According to rev-vdW-DF2//r2SCAN+rVV10, the reaction Zr-O-H* + Sn(NMe2)4 → Zr-O-Sn(NMe2)3* + HNMe2 (next cycle's ligand exchange; following O-H* + ZrCl4 → O-ZrCl3* + HCl and then O-ZrCl3* + H2O → O-ZrCl2(OH)* + HCl and then O-ZrCl2(OH)* + H2O → O-ZrCl(OH)2* + HCl and then O-ZrCl(OH)2* + H2O → O-Zr(OH)3* + HCl; the grafted Zr is bonded to one O and one OH of the surface) on SiO2(101) (α-cristobalite, 4.9 single silanols/nm²) (1.63 nm² cell) (remark: not checked against measurements) has an adsorption energy E_ads of the reactant (negative = exothermic) of -1.50 eV, an E(separated products) − E(separated reactants) of -1.04 eV, an E(separated products) − E(separated reactants) at the best site found of -1.27 eV, a ΔE (separated reactants → adsorbed products, before desorption) of -2.10 eV and a desorption energy of the gaseous byproduct of 1.06 eV.